H3SI (R3m); r2SCAN + spin-orbit coupling; valence-band spin-orbit splitting Δ_SO 0.99 eV; energy separation of the spin-split valence bands 23 meV; valence-band spin-splitting strength α_v 0.37 eV Å; energy separation of the spin-split conduction bands 0.00 meV